Simulation summary

In6B [P1] was studied in DFT (r2SCAN), where its density of states at the Fermi level equals 0.21 per eV per atom. Y₃Rh₂Ge [Cmcm, no. 63] was studied in DFT (r2SCAN), where its density of states at the Fermi level equals 0.628 per eV per atom. Within r2SCAN+rVV10, RhOSe [Iba2] is found to have a density of states at the Fermi level of 0.487 per eV per atom. NbCo₂ [I4/mmm, no. 139] was studied in r2SCAN+rVV10, where its density of states at the Fermi level equals 0.569 per eV per atom. La3ScGe3 [Cmce] was studied in DFT (r2SCAN), where its density of states at the Fermi level equals 0.38 per eV per atom. PtIr₂O₆ [P4₂/mnm, no. 136] was studied in DFT (r2SCAN), where its density of states at the Fermi level equals 0.30 per eV per atom. Within DFT (r2SCAN), MgTiNb2 [P21/m] is found to have a density of states at the Fermi level of 1.03 per eV per atom. Within DFT (r2SCAN), Ag3B2 [P-1] is found to have a density of states at the Fermi level of 0.17 per eV per atom. Sr₃Sc₃Sb₄ [C2/m, no. 12] was studied in DFT (r2SCAN), where its density of states at the Fermi level equals 0.24 per eV per atom. CuAlSn₂ [C2, no. 5] was studied in DFT (r2SCAN), where its density of states at the Fermi level equals 0.12 per eV per atom. Within DFT (r2SCAN), Cu₂TiO₄ [Imma, no. 74] is found to have a density of states at the Fermi level of 0.214 per eV per atom. Within r2SCAN+rVV10, Nb₃SbS₆ [R3m, no. 160] is found to have a density of states at the Fermi level of 0.29 per eV per atom. FeAl₂Ge [Cmcm, no. 63] was studied in DFT (r2SCAN), where its density of states at the Fermi level equals 0.37 per eV per atom. Within DFT (r2SCAN), Zr2WN4 [C2/m] is found to have a density of states at the Fermi level of 0.17 per eV per atom. Ca3Ru [R-3m] was studied in DFT (r2SCAN), where its density of states at the Fermi level equals 0.60 per eV per atom. BiTa₂S₇ [C2/m, no. 12] was studied in r2SCAN+rVV10, where its density of states at the Fermi level equals 0.189 per eV per atom.